Crystal, Space group, System, Functional, Remark, Result
monoclinic AgAu7CuSn2 intermetallic, Cm, "-2.25% strain along [100], no Poisson relaxation", LDA, -, average DOS within approximately ±0.4 eV of the Fermi level 0.309 states/eV per atom
orthorhombic TiWMoCo5 intermetallic, Amm2, -, r2SCAN, -, average DOS within approximately ±0.2 eV of the Fermi level 0.819 states/eV per atom; spin polarization near E_F -11.45 %; maximum atom-resolved spin moment 1.613 μ_B
rhombohedral Ga3AlBAs5, R3m, -, N12, -, formation enthalpy -0.16 eV atom⁻¹
Ta2NbMo5, I4/mmm, -, PBEsol, -, lowest Γ-point phonon frequency excluding acoustic modes (imaginary reported as negative) 127.1 cm⁻¹
trigonal hafnium cobalt nickel silicide HfCo2NiSi5, P3m1, uniaxial strain ε = -0.8% along [0001], r2SCAN, -, average DOS within approximately ±0.2 eV of the Fermi level 0.356 states/eV per atom; strain energy per atom 0.536 meV per atom; uniaxial stress σ (positive in tension) -1.339 GPa
monoclinic KC2N2I, C2/m, "+2% strain along [010], no Poisson relaxation", PBEsol+D3, -, calculated energy gap 4.46 eV
AsS, C2/c, at 1.5 GPa, HSE06+D3(BJ), doubtful, electron effective mass m* 0.53 m₀
rhombohedral MgPb3S3Se, R3m, "under biaxial strain of +4.5% in the (0001) plane, other dimensions fixed", HSE06, -, calculated energy gap 1.25 eV